First-principles data

Mg3Sn [P63/mmc], (0001) surface, 10.3 Å film by r2SCAN+SOC (remark: doubtful: it includes the strain energy of another functional's geometry) => surface energy per unit area 0.52 J m⁻²
TiPdGe(10-10) slab [P-62m], 3.8 Å film by PBEsol => surface energy per unit area 1.94 J m⁻²
OsCoSb$_{4}$(110) slab [P2/m], 11.3 Å film by PET-OMat-S (machine-learned potential) => surface energy per unit area 0.82 J m⁻²
tetrataenite (NiFe), (110)-oriented surface, 8.7 Å film by r2SCAN (remark: doubtful: it includes the strain energy of another functional's geometry) => surface energy per unit area 2.55 J m⁻²
Si$_{2}$CN$_{4}$(100) slab [Aea2], 8.3 Å film by PET-MAD-S 1.6+D3(BJ) (machine-learned potential) => surface energy per unit area 1.51 J m⁻²
Al$_{2}$CS(11-20) slab [R3m], 6.9 Å film by PET-MAD-S 1.6+D3(BJ) (machine-learned potential) => surface energy per unit area 1.48 J m⁻²
HfCoNiSi$_{2}$(100) slab [I-4m2], 5.5 Å film by PBEsol => surface energy per unit area 2.64 J m⁻²
L12 TiPt$_{3}$(111) slab [Pm-3m], 9.0 Å film by PET-OMat-S (machine-learned potential) => surface energy per unit area 1.60 J m⁻²
CsInTe$_{3}$(010) slab [P2$_{1}$/c], 19.9 Å film by PBEsol => surface energy per unit area 0.10 J m⁻²
RbO(010) slab [Immm], 11.9 Å film by LAK (remark: doubtful: it includes the strain energy of another functional's geometry) => surface energy per unit area 0.36 J m⁻²
Ta [Im-3m], (111) surface, 10.4 Å film by EAM (force field) => surface energy per unit area 2.53 J m⁻²; vs observed: Ta (Im-3m): mean surface energy 2.5 J/m² (solid at melting point)
InGaTe$_{2}$(11-20) slab [R-3m], 4.2 Å film by PBEsol => surface energy per unit area 0.22 J m⁻²
InGaSb$_{2}$(100) slab [Pmn2$_{1}$], 4.4 Å film by PBEsol => surface energy per unit area 0.38 J m⁻²
TaVN$_{2}$(100) slab [Imm2], 7.1 Å film by r2SCAN+rVV10 (remark: doubtful: it includes the strain energy of another functional's geometry) => surface energy per unit area 3.76 J m⁻²
orthorhombic RuB$_{2}$(100) slab, 4.3 Å film by PBEsol => surface energy per unit area 3.10 J m⁻²
RbBSe3 [P21/c], (001) surface, 8.9 Å film by PBE (remark: doubtful: it includes the strain energy of another functional's geometry) => surface energy per unit area 0.25 J m⁻²
CaCdS$_{2}$O$_{8}$(010) slab [Amm2], 3.5 Å film by PET-OMAD-S (machine-learned potential) => surface energy per unit area 0.36 J m⁻²
zincblende CdS(110) slab, 10.3 Å film by SCAN (remark: doubtful: it includes the strain energy of another functional's geometry) => surface energy per unit area 0.47 J m⁻²
GeSiO4 [P-421m], (100) surface, 8.7 Å film by revPBE (remark: doubtful: it includes the strain energy of another functional's geometry) => surface energy per unit area 0.61 J m⁻²
ThSiO4 [I41/amd], (110) surface, 12.6 Å film by r2SCAN+D3(BJ)-ATM => surface energy per unit area 1.38 J m⁻²
WMoGeSi$_{3}$(110) slab [P4mm], 6.8 Å film by PBEsol => surface energy per unit area 2.32 J m⁻²
orthorhombic MnCoSi(100) slab, 11.4 Å film by LDA (remark: doubtful: it includes the strain energy of another functional's geometry) => surface energy per unit area 2.88 J m⁻²
zincblende BAs(110) slab, 5.1 Å film by LDA => surface energy per unit area 1.90 J m⁻²
Mg4AlSb [R-3m], (11-20) surface, 7.0 Å film by SevenNet-0 (machine-learned potential) => surface energy per unit area 0.47 J m⁻²